optB88-vdW//rev-vdW-DF2 run on the reaction SiHF2* → SiF2* + H* on Si-terminated Mo5Si3(110) (remark: the same calculation in rev-vdW-DF2 missed its lab check) finished: intrinsic activation energy of the surface step, from the adsorbed reactant = 0.80 eV
rev-vdW-DF2 run on the reaction Mo((CH3)3CN)2(N(CH3)2)2* → Mo((CH3)3CN)2(N(CH3)2)* + N(CH3)2* on Mo(110) precovered with 9.1 CO per nm², 1.75 nm² cell (remark: this method missed its lab check on clean surfaces' barriers) finished: intrinsic activation energy of the surface step, from the adsorbed reactant = 0.02 eV
r²SCAN+rVV10//rev-vdW-DF2 run on the reaction WCl5* → WCl4* + Cl* on Si-terminated tetragonal WSi2(112) precovered with 3.2 N(CH3)2 per nm², 1.24 nm² cell (remark: the same calculation in rev-vdW-DF2 missed its lab check on clean surfaces' barriers; only an estimate, as no saddle converged) finished: intrinsic activation energy of the surface step, from the adsorbed reactant = 0.04 eV, energy of the activated complex relative to the reactant in the gas phase = -1.91 eV, difference in gas-referenced transition-state energy between the covered and clean surfaces (covered − clean) = 1.22 eV
rev-vdW-DF2 run on CH3_ad → CH2_ad + H_ad on Rh(211) with a pre-existing CH3 adlayer of density 7.5 nm⁻², periodic surface cell of 1.07 square nanometres (remark: this method missed its lab check on clean surfaces' barriers; the layer rearranges into a higher form than its reference, and a lower one may exist) finished: intrinsic activation energy of the surface step, from the adsorbed reactant = 0.36 eV, difference in gas-referenced transition-state energy between the covered and clean surfaces (covered − clean) = 1.07 eV
optB88-vdW//rev-vdW-DF2 run on reaction Ru(chd)* → Ru* + chd* on Al/Ru-terminated RuAl(110), chd: 1,3-cyclohexadiene (remark: the same calculation in rev-vdW-DF2 missed its lab check) finished: intrinsic activation energy of the surface step, from the adsorbed reactant = 0.90 eV
rev-vdW-DF2 run on reaction Ir(C2H4)2(acac)* → Ir(C2H4)2* + acac* on Ir(211) precovered with 7.7 O per nm², 1.82 nm² cell, acac: acetylacetonate (remark: this method missed its lab check on clean surfaces' barriers; the barrier may be too high, as the path starts above the reactants' lowest state; only an estimate, as no saddle converged) finished: intrinsic activation energy of the surface step, from the adsorbed reactant = 1.73 eV, energy of the activated complex relative to the reactant in the gas phase = -0.43 eV, difference in gas-referenced transition-state energy between the covered and clean surfaces (covered − clean) = 2.73 eV
rev-vdW-DF2 run on reaction Al(CH3)2Cl* → Al(CH3)Cl* + CH3* on Al-terminated γ-TiAl(110) precovered with 8.8 CH3 per nm², periodic surface cell of 1.37 square nanometres (remark: this method missed its lab check on clean surfaces' barriers; the surface itself rearranges; the layer rearranges into a lower form than its reference; an adsorbed state may be short-lived; the layer has a lower arrangement that the search missed; the barrier may be too high, as the path starts above the reactants' lowest state; the saddle has no imaginary mode on a rigid slab; counts from the reactant's rearranged layer; the top may be too high, as its layer is in a higher form than the reactant's; the search may have missed a lower arrangement of the layer; may include a further rebuilding of the surface; the layer is metastable; DFT didn't follow the whole path) finished: intrinsic activation energy of the surface step, from the adsorbed reactant = 0.48 eV
optB88-vdW//rev-vdW-DF2 run on MoOBr2* → MoBr2* + O* on the Mo/Si-terminated (110) surface of tetragonal MoSi2 (remark: the same calculation in rev-vdW-DF2 missed its lab check) finished: intrinsic activation energy of the surface step, from the adsorbed reactant = 0.96 eV
RPBE//rev-vdW-DF2 run on reaction Ru(PhEt)(chd)* → Ru(cyclo[C(CH2CH2)CHCHCHCHCH])(chd)* + H* on Ru(10-15) precovered with 5.9 NH per nm², 1.69 nm² cell, PhEt: ethylbenzene, chd: 1,3-cyclohexadiene (remark: a bond is so stretched that an adsorbate may be little more than its pieces; the layer rearranges into a higher form than its reference, and a lower one may exist; an adsorbate's ring lies on the surface, and has nearly left its metal; it may split as it lands; the search may have missed a lower arrangement of the layer; the reactant is unbound in this method, so this means little) finished: intrinsic activation energy of the surface step, from the adsorbed reactant = 1.17 eV
RPBE//rev-vdW-DF2 run on the reaction CH3COH* → CH3CO* + H* on Pt(111) finished: intrinsic activation energy of the surface step, from the adsorbed reactant = 0.22 eV
optB88-vdW//rev-vdW-DF2 run on reaction AlH3(N(CH3)3)* → AlH2(N(CH3)3)* + H* on Al-terminated Al3Ti(110) precovered with 3.6 N(CH3)2 per nm², periodic surface cell of 1.4 square nanometres (remark: the same calculation in rev-vdW-DF2 missed its lab check on clean surfaces' barriers; an adsorbed state may be short-lived; it may split as it lands; the layer rearranges into a higher form than its reference, and a lower one may exist) finished: intrinsic activation energy of the surface step, from the adsorbed reactant = 0.56 eV
rev-vdW-DF2 run on reaction SiH2I2* → SiHI2* + H* on Si-terminated MnP-type RhSi(011) (axes b < a < c) precovered with 4.4 PF3 per nm², periodic surface cell of 1.58 square nanometres (remark: this method missed its lab check on clean surfaces' barriers) finished: intrinsic activation energy of the surface step, from the adsorbed reactant = 0.85 eV, reverse activation energy relative to the separately adsorbed products = 1.01 eV, energy of the activated complex relative to the reactant in the gas phase = 0.49 eV
RPBE//rev-vdW-DF2 run on reaction Cu(hfac)* → Cu(CF3C(O)CC(CF3)O)* + H* on Al/Cu-terminated θ-CuAl2(101), hfac: hexafluoroacetylacetonate (remark: the barrier may be too low, as DFT didn't follow the whole path) finished: intrinsic activation energy of the surface step, from the adsorbed reactant = 1.88 eV
r²SCAN+rVV10//rev-vdW-DF2 run on loss of one CH3CH(CH2)CH3 ligand from Al(CH3CH(CH2)CH3)2F* to form Al(CH3CH(CH2)CH3)F* and CH3CH(CH2)CH3* on aluminum-terminated Ni2Al3(10-11) (remark: the same calculation in rev-vdW-DF2 missed its lab check) finished: intrinsic activation energy of the surface step, from the adsorbed reactant = 0.43 eV, energy of the activated complex relative to the reactant in the gas phase = -1.86 eV
rev-vdW-DF2 run on dissociation of adsorbed CH2NH2 into CHNH2* and H* on Al-terminated ZrAl3(110) (D0₂₃ structure) (remark: this method missed its lab check) finished: intrinsic activation energy of the surface step, from the adsorbed reactant = 1.39 eV
RPBE//rev-vdW-DF2 run on elementary step CH2C(CH2)N* → CH2CN* + CH2* on HfN(100) with mixed Hf/N termination finished: intrinsic activation energy of the surface step, from the adsorbed reactant = 1.35 eV
optB88-vdW//rev-vdW-DF2 run on Al(CH3)2Cl(ads) → Al(CH3)2(ads) + Cl(ads) over Cp-precovered (3.7 per nm²) Al/Ni-terminated NiAl(110), periodic surface cell of 1.64 square nanometres (remark: the same calculation in rev-vdW-DF2 missed its lab check on clean surfaces' barriers; only an estimate, as no saddle converged) finished: intrinsic activation energy of the surface step, from the adsorbed reactant = 0.94 eV, energy of the activated complex relative to the reactant in the gas phase = 0.08 eV
rev-vdW-DF2 run on dissociation of adsorbed Al(N(CH3)2)2I into adsorbed Al(N(CH3)2)2 and adsorbed I on Al/Cu-terminated η2-CuAl(001), indexed with b < c < a (remark: this method missed its lab check) finished: intrinsic activation energy of the surface step, from the adsorbed reactant = 0.63 eV, energy of the activated complex relative to the reactant in the gas phase = -2.63 eV
rev-vdW-DF2 run on the reaction SiCl3N(C(CH3)(NCH3))(CH3)* → SiCl2N(C(CH3)(NCH3))(CH3)* + Cl* on Ni/Si-terminated NiSi(010) (axes b < a < c) (remark: this method missed its lab check; a lower, chelated state may have been missed; the saddle is mainly another motion than the bond's breaking) finished: intrinsic activation energy of the surface step, from the adsorbed reactant = 0.59 eV
rev-vdW-DF2 run on elementary step Si3H8* ⟶ SiH3SiH2* + SiH3* on NbSi2(10-12) (Si termination) precovered with 3.9 N(CH3)2/nm², periodic surface cell of 1.53 square nanometres (remark: this method missed its lab check on clean surfaces' barriers; an adsorbed state may be short-lived; it may split as it lands; the surface itself rearranges; the layer rearranges into a higher form than its reference, and a lower one may exist; only an estimate, as no saddle converged) finished: intrinsic activation energy of the surface step, from the adsorbed reactant = 0.66 eV
optB88-vdW//rev-vdW-DF2 run on reaction Si3H8* → SiH3SiH2SiH2* + H* on Si-terminated PtSi(011) (axes b < a < c) precovered with 6.3 Cl per nm², periodic surface cell of 1.58 square nanometres (remark: the same calculation in rev-vdW-DF2 missed its lab check on clean surfaces' barriers; the surface itself rearranges) finished: intrinsic activation energy of the surface step, from the adsorbed reactant = 0.92 eV, reverse activation energy relative to the separately adsorbed products = 0.51 eV, energy of the activated complex relative to the reactant in the gas phase = 0.40 eV
optB88-vdW//rev-vdW-DF2 run on the reaction cyclo[CH2CH2CH2CHCH]* → cyclo[CH2CH2CHCHCH]* + H* on Mo/N-terminated β-Mo2N(001) (remark: the same calculation in rev-vdW-DF2 missed its lab check) finished: intrinsic activation energy of the surface step, from the adsorbed reactant = 0.42 eV, energy of the activated complex relative to the reactant in the gas phase = -1.23 eV
optB88-vdW//rev-vdW-DF2 run on fragmentation of surface-bound SiCl2OCH3 into CH3O and SiCl2 adsorbates on ZrSi2(021) (Si as the terminating layer, unit cell edges c < a < b) (remark: the same calculation in rev-vdW-DF2 missed its lab check) finished: intrinsic activation energy of the surface step, from the adsorbed reactant = 1.04 eV
RPBE//rev-vdW-DF2 run on the reaction SiI3CH2CHCH2* → CH2CHCH2* + SiI3* on Co/Si-terminated CoSi2(110) finished: intrinsic activation energy of the surface step, from the adsorbed reactant = 1.32 eV, energy of the activated complex relative to the reactant in the gas phase = 1.32 eV